Calculated properties

Calculations on VPt6Sb in P4/mmm, #123 with r2SCAN yield an average interband contribution to Im(ε) in the 800–2500 nm range of 39.
Calculations on Sr3GeBr2 in Immm, #71 with r2SCAN+rVV10 yield a hole effective mass along a of 0.14 mₑ, a m_h* along b of 1.4 mₑ and a c-axis hole effective mass of 3.0 mₑ.